DFT results

Ge4 S3 Se1 (space group Pm), (001) face, top layer S, then Ge, Ge, S and Se, from the bulk band edges | r²SCAN+rVV10 | valence band maximum below the vacuum level 4.96 eV